{"formula": "Cd4Hg3S6Se", "sg": "R3m, #160", "xc": "r²SCAN", "atomic volume [Å³/atom]": 26.2}